Compound, System, Method, Remark, Electric quadrupole coupling constant C_Q of the O-17 nucleus [MHz], EFG tensor asymmetry
a-InGaZnO4, "O atom (neighbours Zn at 1.96 Å (which has 4 O), Zn at 2.03 Å (4 O), In at 2.19 Å (6 O), In at 2.23 Å (6 O); 2.58 Å from the defect) at an O vacancy (charge +2; the missing O was bonded to 1 Ga and 2 Zn; nearest metals Zn at 2.2 Å, Ga at 2.5 Å, Zn at 2.8 Å, Ga at 3.1 Å and Ga at 3.5 Å)", LAK on r2SCAN geometries, such values missed their lab check; a learned potential made the glass, 2.34, 0.70